Computed values

excess Co atom in non-crystalline Zn2SiO4, Fermi level at mid-gap | DD-PBE0 on r2SCAN geometries (remark: not checked against measurements; a learned potential made the glass) | most stable charge state: 2 e
excess Ir atom in non-crystalline WO3, Fermi level at mid-gap | PBEsol on r2SCAN geometries (remark: not checked against measurements; a learned potential made the glass) | most stable charge state: 3 e
Si in Fd-3m, Cr on Si's site at the Frank partial of interstitial type, Burgers vector 1/3⟨111⟩, line along ⟨110⟩, fault plane (111), core structure: 5/7 ring, with every atom fourfold, one defect per 15.4 Å of line | HSE06 on r2SCAN geometries (remark: not checked against measurements) | equilibrium charge state q at the dislocation core for E_F = E_VBM + E_g/2: 0.00 e | equilibrium charge state q in the bulk for E_F = E_VBM + E_g/2: 0.00 e | core-site defect level (0/-1) above bulk E_v: 0.66 eV | (0/-1) transition level above the bulk valence band maximum for the defect in bulk material: 0.88 eV
silicon carbide in P6_3mc, Ge_Si at the Si core of the basal-plane 90° Shockley partial dislocation, 4H polytype, Burgers vector 1/3⟨1-100⟩, line along ⟨11-20⟩, glide plane (0001), core structure: glide set, with the double-period reconstruction, one defect per 12.3 Å of line | HSE06 on r2SCAN geometries (remark: not checked against measurements) | equilibrium charge state q at the dislocation core for E_F = E_VBM + E_g/2: 0.00 e | equilibrium charge state q in the bulk for E_F = E_VBM + E_g/2: 0.00 e
excess Mo atom in non-crystalline Al2SiO5, Fermi level at mid-gap | HSE06 on r2SCAN geometries (remark: not checked against measurements; a learned potential made the glass; a higher charge may be more stable) | most stable charge state: 2 e
indium phosphide in F-43m, Cu substituting for In at an undissociated screw dislocation, Burgers vector 1/2⟨110⟩, line along ⟨110⟩, core structure: glide set, reconstructed with a double period, one defect per 16.7 Å of line | HSE06 on r2SCAN geometries (remark: not checked against measurements) | equilibrium charge state q at the dislocation core for E_F = E_VBM + E_g/2: 0.00 e | equilibrium charge state q in the bulk for E_F = E_VBM + E_g/2: -2 e | (0/-1) transition level above the bulk valence band maximum for the defect in bulk material: 0.21 eV | (-1/-2) transition level above the bulk valence band maximum for the defect in bulk material: 0.65 eV
aluminum arsenide in F-43m, Al vacancy at the As-core 90° Shockley partial, Burgers vector 1/6⟨112⟩, line along ⟨110⟩, glide plane (111), core structure: glide set, with the double-period reconstruction, one defect per 16.1 Å of line | HSE06 on r2SCAN geometries (remark: not checked against measurements) | equilibrium charge state q at the dislocation core for E_F = E_VBM + E_g/2: -3 e | equilibrium charge state q in the bulk for E_F = E_VBM + E_g/2: -2 e | (+3/+1) transition level above the bulk valence band maximum for the defect in bulk material: 0.50 eV | (+1/-1) transition level above the bulk valence band maximum for the defect in bulk material: 0.79 eV | (-1/-2) transition level above the bulk valence band maximum for the defect in bulk material: 1.03 eV | (-2/-3) transition level above the bulk valence band maximum for the defect in bulk material: 1.37 eV
AlSb in F-43m, Ga on Al's site at the Sb core of the 90° Shockley partial, Burgers vector 1/6⟨112⟩, line along ⟨110⟩, glide plane (111), core structure: glide set, with the double-period reconstruction, one defect per 17.5 Å of line | HSE06 on r2SCAN geometries (remark: not checked against measurements) | equilibrium charge state q at the dislocation core for E_F = E_VBM + E_g/2: 0.00 e | equilibrium charge state q in the bulk for E_F = E_VBM + E_g/2: 0.00 e | core-site defect level (0/-2) above bulk E_v: 0.90 eV
excess Ag atom in non-crystalline Zn2SiO4, Fermi level at mid-gap | PBEsol on r2SCAN geometries (remark: not checked against measurements; a learned potential made the glass) | most stable charge state: 1 e
excess Ga atom in non-crystalline HfO2, Fermi level at mid-gap | r²SCAN (remark: not checked against measurements; a learned potential made the glass) | most stable charge state: 3 e
excess Nb atom in non-crystalline InGaZnO4, Fermi level at mid-gap | r2SCAN+rVV10 on r2SCAN geometries (remark: not checked against measurements; a learned potential made the glass; the cell was lower at charge +4, which isn't counted) | most stable charge state: 5 e